formula; case; functional; remark; stable charge state q for all Fermi levels in the gap of the WSe2 monolayer [e]
interstitial hydrogen near the interface between amorphous HfO2 and monolayer WSe2; 0.4 Å into monolayer WSe2 from interface 2, bonded to 1 O in charge state +1 and to 1 Hf in charge state -1; HSE06+D3(BJ); "one site in one model; shallow levels aren't counted; its depth differs with its charge"; 1